DFT results

Task: estimate the GGA-PBEsol result for LaFe2Si [R-3m, #166].
Answer: mean atomic volume 17.7 A^3/atom

Task: estimate the r²SCAN result for FeAl6Ge2 [P31m].
Answer: unit-cell parameter a 6.720 Å and c-axis length 3.628 Å

Task: estimate the SCAN result for substitutional chlorine (Cl_C) in C [Fd-3m, #227] (substituted fraction x = 1/54) (remark: doubtful).
Answer: net magnetic moment of the simulation cell (spin only) 2.927 μB

Q: What does GGA-PBEsol give for the (110) surface of MoRh3Al2 [P4/mmm] (4.0 Å film)?
A: The surface energy is 2.49 J m⁻².